When one C atom captured by the Ti monovacancy in orthorhombic TiSi2 [Fddd] (C coordinated by 4 Si, vacancy formation energy included, C from CH4 releasing H2, removed Ti referenced to elemental Ti) is calculated with PBEsol on rescaled r2SCAN geometries (remark: not checked against measurements), the solution energy E_sol excluding zero-point energy is 6.88 eV and the zero-point-corrected dissolution energy (zero-point term from r²SCAN) is 6.32 eV.

When CHC(O)CCHCHC adsorbed on Rh(211) is calculated with optB88-vdW//rev-vdW-DF2 (remark: the same calculation in rev-vdW-DF2 missed its lab check), the ΔE_f (vs. CH4(g), H2O(g), H2(g)) is 6.14 eV.